| formula | system | theory | remark | intensity-weighted band centre (harmonic) [1/cm] |
|---|---|---|---|---|
| amorphous SiO2 with 4.1 OH/nm² | band of the symmetric C-H stretch of CH3 bonded to N (2 modes per cell) at the reacting site before the step O-H* + (O)2Hf(C5H5)(NMe2)* → (O)3Hf(C5H5)* + HNMe2 (earlier: HfCp(NMe2)3 binds at O-H and loses NMe2 as HNMe2, then the grafted group loses NMe2 as HNMe2 to another O-H), 1.5 nm² per periodic cell | rev-vdW-DF2 | such values missed their lab check in r2SCAN+rVV10; one small patch, and a learned potential made the glass | 2875 |